DFT results

Q: What does DFT-LDA give for a ZnSiN2(11-20) slab [R3m] (4.6 Å thin film)?
A: The electron affinity is 4.7 eV.

Task: estimate the DFT-LDA result for a SnZnAsP(010) slab [Cc] (12.2 Å thin film).
Answer: electron affinity 4.7 eV